Relaxed structures from a DFT study of the reaction NH3 → NH2* + H* (dissociative adsorption) on bare Ag(111)

They can include metastable forms and reference structures, such as a clean host or a free molecule. Learned potentials proposed many of the starting structures, and made any amorphous part.

A slab (Ag64H3N), relaxed in r2SCAN+rVV10 with the first 32 atoms held:
68
Lattice="11.5303 0 0 -5.7651 9.9855 0 0 0 25" pbc="T T F"
Ag 0 1.664 6
Ag 2.883 1.664 6
Ag 5.765 1.664 6
Ag 8.648 1.664 6
Ag -1.441 4.161 6
Ag 1.441 4.161 6
Ag 4.324 4.161 6
Ag 7.206 4.161 6
Ag -2.883 6.657 6
Ag 0 6.657 6
Ag 2.883 6.657 6
Ag 5.765 6.657 6
Ag -4.324 9.153 6
Ag -1.441 9.153 6
Ag 1.441 9.153 6
Ag 4.324 9.153 6
Ag 1.441 0.832 8.354
Ag 4.324 0.832 8.354
Ag 7.206 0.832 8.354
Ag 10.089 0.832 8.354
Ag 0 3.329 8.354
Ag 2.883 3.329 8.354
Ag 5.765 3.329 8.354
Ag 8.648 3.329 8.354
Ag -1.441 5.825 8.354
Ag 1.441 5.825 8.354
Ag 4.324 5.825 8.354
Ag 7.206 5.825 8.354
Ag -2.883 8.321 8.354
Ag 0 8.321 8.354
Ag 2.883 8.321 8.354
Ag 5.765 8.321 8.354
Ag 2.875 0.001 10.686
Ag 5.758 0.003 10.695
Ag 8.641 0.003 10.696
Ag 11.525 0.001 10.686
Ag 1.435 2.514 10.714
Ag 4.317 2.499 10.688
Ag 7.199 2.5 10.696
Ag 10.08 2.5 10.688
Ag 0.005 4.989 10.715
Ag 2.864 4.989 10.714
Ag 5.76 4.999 10.686
Ag 8.639 5 10.687
Ag -1.451 7.493 10.687
Ag 1.435 7.493 10.689
Ag 4.321 7.493 10.687
Ag 7.2 7.493 10.696
Ag 2.888 1.65 13.022
Ag -0.021 1.651 13.017
Ag 5.759 1.666 13.044
Ag 8.637 1.666 13.044
Ag -1.471 4.161 13.022
Ag 4.339 4.161 13.022
Ag 7.199 4.165 13.045
Ag -2.89 6.66 13.043
Ag -0.017 6.681 13.022
Ag 2.884 6.68 13.021
Ag 5.76 6.661 13.04
Ag -4.331 9.156 13.04
Ag -1.45 9.156 13.044
Ag 1.433 9.16 13.043
Ag 4.318 9.156 13.043
Ag 1.434 4.165 13.107
N 1.412 4.15 15.495
H 1.255 3.21 15.843
H 0.671 4.746 15.848
H 2.292 4.484 15.873

A slab (Ag64H3N), relaxed in r2SCAN+rVV10 with the first 32 atoms held:
68
Lattice="11.5303 0 0 -5.7651 9.9855 0 0 0 25" pbc="T T F"
Ag 0 1.664 6
Ag 2.883 1.664 6
Ag 5.765 1.664 6
Ag 8.648 1.664 6
Ag -1.441 4.161 6
Ag 1.441 4.161 6
Ag 4.324 4.161 6
Ag 7.206 4.161 6
Ag -2.883 6.657 6
Ag 0 6.657 6
Ag 2.883 6.657 6
Ag 5.765 6.657 6
Ag -4.324 9.153 6
Ag -1.441 9.153 6
Ag 1.441 9.153 6
Ag 4.324 9.153 6
Ag 1.441 0.832 8.354
Ag 4.324 0.832 8.354
Ag 7.206 0.832 8.354
Ag 10.089 0.832 8.354
Ag 0 3.328 8.354
Ag 2.883 3.328 8.354
Ag 5.765 3.328 8.354
Ag 8.648 3.328 8.354
Ag -1.441 5.825 8.354
Ag 1.441 5.825 8.354
Ag 4.324 5.825 8.354
Ag 7.206 5.825 8.354
Ag -2.883 8.321 8.354
Ag 0 8.321 8.354
Ag 2.883 8.321 8.354
Ag 5.765 8.321 8.354
Ag 2.874 0.001 10.689
Ag 5.757 0.004 10.697
Ag 8.64 0.004 10.697
Ag 11.524 0.001 10.689
Ag 1.434 2.514 10.716
Ag 4.317 2.5 10.691
Ag 7.198 2.501 10.697
Ag 10.081 2.5 10.691
Ag 0.003 4.99 10.717
Ag 2.864 4.99 10.716
Ag 5.76 4.999 10.689
Ag 8.638 5 10.689
Ag -1.452 7.494 10.689
Ag 1.434 7.494 10.691
Ag 4.32 7.493 10.689
Ag 7.199 7.493 10.699
Ag -0.022 1.652 13.024
Ag 2.887 1.651 13.025
Ag 5.759 1.668 13.047
Ag 8.636 1.668 13.046
Ag -1.473 4.163 13.025
Ag 4.337 4.163 13.025
Ag 7.197 4.167 13.048
Ag -2.892 6.662 13.046
Ag -0.019 6.682 13.025
Ag 2.882 6.681 13.024
Ag 5.757 6.662 13.045
Ag -4.333 9.157 13.045
Ag -1.452 9.157 13.048
Ag 1.432 9.161 13.046
Ag 4.316 9.158 13.046
Ag 1.432 4.166 13.106
N 1.431 4.166 15.495
H 1.424 3.218 15.856
H 0.612 4.645 15.854
H 2.254 4.635 15.856

A slab (Ag64H3N), relaxed in r2SCAN+rVV10 with the first 32 atoms held:
68
Lattice="11.5303 0 0 -5.7651 9.9855 0 0 0 25" pbc="T T F"
Ag 0 1.664 6
Ag 2.883 1.664 6
Ag 5.765 1.664 6
Ag 8.648 1.664 6
Ag -1.441 4.161 6
Ag 1.441 4.161 6
Ag 4.324 4.161 6
Ag 7.206 4.161 6
Ag -2.883 6.657 6
Ag 0 6.657 6
Ag 2.883 6.657 6
Ag 5.765 6.657 6
Ag -4.324 9.153 6
Ag -1.441 9.153 6
Ag 1.441 9.153 6
Ag 4.324 9.153 6
Ag 1.441 0.832 8.354
Ag 4.324 0.832 8.354
Ag 7.206 0.832 8.354
Ag 10.089 0.832 8.354
Ag 0 3.329 8.354
Ag 2.883 3.329 8.354
Ag 5.765 3.329 8.354
Ag 8.648 3.329 8.354
Ag -1.441 5.825 8.354
Ag 1.441 5.825 8.354
Ag 4.324 5.825 8.354
Ag 7.206 5.825 8.354
Ag -2.883 8.321 8.354
Ag 0 8.321 8.354
Ag 2.883 8.321 8.354
Ag 5.765 8.321 8.354
Ag -0.002 0.003 10.681
Ag 2.881 0.003 10.671
Ag 1.435 2.517 10.701
Ag 4.317 2.517 10.703
Ag 7.203 2.504 10.69
Ag 10.083 2.502 10.688
Ag 0.022 4.995 10.748
Ag 2.875 5 10.737
Ag 5.739 4.98 10.731
Ag 8.64 4.997 10.68
Ag -4.323 7.49 10.681
Ag -1.432 7.483 10.705
Ag 1.433 7.489 10.663
Ag 4.315 7.488 10.698
Ag 0.006 9.978 10.706
Ag 2.867 9.981 10.712
Ag 2.876 1.615 12.985
Ag -0.023 1.659 13.025
Ag 5.769 1.663 13.024
Ag 8.635 1.671 13.041
Ag -1.47 4.169 13.031
Ag 7.217 4.169 13.039
Ag -2.884 6.662 13.032
Ag 2.888 6.738 13.027
Ag 5.776 6.689 13.025
Ag -4.328 9.155 13.035
Ag -1.466 9.167 13.038
Ag 4.347 9.188 13.038
Ag 1.365 4.144 13.128
Ag 4.379 4.193 13.129
Ag -0.022 6.685 13.096
Ag 1.427 9.181 13.109
H 1.452 7.487 14.053
N 2.87 4.127 14.749
H 2.902 3.308 15.348
H 2.833 4.932 15.367

A slab (Ag64H3N), relaxed in r2SCAN+rVV10 with the first 32 atoms held:
68
Lattice="11.5303 0 0 -5.7651 9.9855 0 0 0 25" pbc="T T F"
Ag 0 1.664 6
Ag 2.883 1.664 6
Ag 5.765 1.664 6
Ag 8.648 1.664 6
Ag -1.441 4.161 6
Ag 1.441 4.161 6
Ag 4.324 4.161 6
Ag 7.206 4.161 6
Ag -2.883 6.657 6
Ag 0 6.657 6
Ag 2.883 6.657 6
Ag 5.765 6.657 6
Ag -4.324 9.153 6
Ag -1.441 9.153 6
Ag 1.441 9.153 6
Ag 4.324 9.153 6
Ag 1.441 0.832 8.354
Ag 4.324 0.832 8.354
Ag 7.206 0.832 8.354
Ag 10.089 0.832 8.354
Ag 0 3.329 8.354
Ag 2.883 3.329 8.354
Ag 5.765 3.329 8.354
Ag 8.648 3.329 8.354
Ag -1.441 5.825 8.354
Ag 1.441 5.825 8.354
Ag 4.324 5.825 8.354
Ag 7.206 5.825 8.354
Ag -2.883 8.321 8.354
Ag 0 8.321 8.354
Ag 2.883 8.321 8.354
Ag 5.765 8.321 8.354
Ag -0.003 0.032 10.725
Ag -1.43 2.492 10.704
Ag 1.432 2.505 10.716
Ag 4.322 2.505 10.678
Ag 7.203 2.502 10.685
Ag 0.013 4.999 10.724
Ag 2.854 4.993 10.747
Ag 5.764 4.997 10.684
Ag 8.641 4.994 10.675
Ag -1.432 7.486 10.704
Ag 1.439 7.49 10.671
Ag 4.308 7.484 10.698
Ag 7.199 7.492 10.679
Ag -2.891 9.984 10.679
Ag 0.009 9.976 10.71
Ag 2.87 9.975 10.71
Ag 2.94 1.636 12.984
Ag 5.777 1.663 13.037
Ag 8.626 1.661 13.022
Ag -1.496 4.193 12.988
Ag 4.355 4.162 13.028
Ag 7.201 4.162 13.042
Ag -2.889 6.659 13.032
Ag 5.764 6.654 13.029
Ag -4.311 9.128 13.029
Ag 4.335 9.148 13.031
Ag -1.458 9.156 13.041
Ag -0.023 1.604 13.127
Ag 1.488 4.183 13.127
Ag -0.016 6.67 13.085
Ag 2.897 6.671 13.093
Ag 1.434 9.162 13.102
H 1.437 7.485 14.047
N 0.692 2.92 14.759
H -0.02 3.338 15.349
H 1.382 2.517 15.385

A slab (Ag64H3N), relaxed in r2SCAN+rVV10 with the first 32 atoms held:
68
Lattice="11.5303 0 0 -5.7651 9.9855 0 0 0 25" pbc="T T F"
Ag 0 1.664 6
Ag 2.883 1.664 6
Ag 5.765 1.664 6
Ag 8.648 1.664 6
Ag -1.441 4.161 6
Ag 1.441 4.161 6
Ag 4.324 4.161 6
Ag 7.206 4.161 6
Ag -2.883 6.657 6
Ag 0 6.657 6
Ag 2.883 6.657 6
Ag 5.765 6.657 6
Ag -4.324 9.153 6
Ag -1.441 9.153 6
Ag 1.441 9.153 6
Ag 4.324 9.153 6
Ag 1.441 0.832 8.354
Ag 4.324 0.832 8.354
Ag 7.206 0.832 8.354
Ag 10.089 0.832 8.354
Ag 0 3.329 8.354
Ag 2.883 3.329 8.354
Ag 5.765 3.329 8.354
Ag 8.648 3.329 8.354
Ag -1.441 5.825 8.354
Ag 1.441 5.825 8.354
Ag 4.324 5.825 8.354
Ag 7.206 5.825 8.354
Ag -2.883 8.321 8.354
Ag 0 8.321 8.354
Ag 2.883 8.321 8.354
Ag 5.765 8.321 8.354
Ag 2.883 -0.001 10.681
Ag 1.436 2.497 10.683
Ag 4.317 2.5 10.67
Ag 7.203 2.501 10.685
Ag 10.085 2.502 10.686
Ag -2.886 4.998 10.69
Ag -0.004 5.011 10.706
Ag 2.872 5.023 10.721
Ag 5.762 5.009 10.705
Ag -1.434 7.493 10.69
Ag 1.463 7.479 10.714
Ag 4.306 7.477 10.74
Ag 7.177 7.481 10.719
Ag 0.003 9.978 10.697
Ag 2.864 9.978 10.7
Ag 5.764 9.984 10.682
Ag -0.007 1.678 13.039
Ag 2.877 1.667 13.034
Ag 5.761 1.672 13.026
Ag 8.636 1.677 13.035
Ag 1.418 4.13 13.027
Ag 4.31 4.113 12.981
Ag -1.45 4.165 13.037
Ag 7.214 4.153 13.027
Ag -2.859 6.663 13.02
Ag -4.314 9.187 13.03
Ag -1.464 9.176 13.033
Ag 4.333 9.219 12.995
Ag -0.03 6.66 13.085
Ag 5.85 6.686 13.107
Ag 1.428 9.191 13.087
Ag 2.816 6.646 13.224
H 1.299 7.583 14.063
N 4.44 6.514 14.771
H 4.502 5.67 15.332
H 4.396 7.288 15.426

A slab (Ag64H3N), relaxed in r2SCAN+rVV10 with the first 32 atoms held:
68
Lattice="11.5303 0 0 -5.7651 9.9855 0 0 0 25" pbc="T T F"
Ag 0 1.664 6
Ag 2.883 1.664 6
Ag 5.765 1.664 6
Ag 8.648 1.664 6
Ag -1.441 4.161 6
Ag 1.441 4.161 6
Ag 4.324 4.161 6
Ag 7.206 4.161 6
Ag -2.883 6.657 6
Ag 0 6.657 6
Ag 2.883 6.657 6
Ag 5.765 6.657 6
Ag -4.324 9.153 6
Ag -1.441 9.153 6
Ag 1.441 9.153 6
Ag 4.324 9.153 6
Ag 1.441 0.832 8.354
Ag 4.324 0.832 8.354
Ag 7.206 0.832 8.354
Ag 10.089 0.832 8.354
Ag 0 3.328 8.354
Ag 2.883 3.328 8.354
Ag 5.765 3.328 8.354
Ag 8.648 3.328 8.354
Ag -1.441 5.825 8.354
Ag 1.441 5.825 8.354
Ag 4.324 5.825 8.354
Ag 7.206 5.825 8.354
Ag -2.883 8.321 8.354
Ag 0 8.321 8.354
Ag 2.883 8.321 8.354
Ag 5.765 8.321 8.354
Ag 0.004 0.002 10.689
Ag 5.752 0.001 10.687
Ag 8.64 0.002 10.692
Ag 1.437 2.52 10.732
Ag 4.317 2.519 10.72
Ag 7.195 2.494 10.697
Ag 10.087 2.494 10.692
Ag -2.888 5.004 10.688
Ag -0.001 5 10.725
Ag 2.86 4.987 10.709
Ag 5.759 4.995 10.687
Ag -1.419 7.479 10.729
Ag 1.441 7.473 10.73
Ag 4.32 7.494 10.673
Ag 7.181 7.48 10.716
Ag -2.887 9.983 10.679
Ag -0.024 1.635 13.044
Ag 2.883 1.642 13.039
Ag 5.753 1.666 13.045
Ag -1.506 4.129 12.999
Ag 7.2 4.15 13.035
Ag -2.912 6.655 13.04
Ag 2.916 6.708 13.031
Ag -4.33 9.149 13.043
Ag -1.458 9.166 13.039
Ag 1.432 9.177 13.025
Ag 4.319 9.181 13.026
Ag 8.628 1.657 13.053
Ag 1.425 4.076 13.119
Ag 4.325 4.147 13.091
Ag -0.041 6.708 13.139
Ag 5.776 6.665 13.11
H 4.298 5.829 14.031
N 0.74 5.402 14.751
H 1.476 5.773 15.345
H 0.031 5.028 15.374
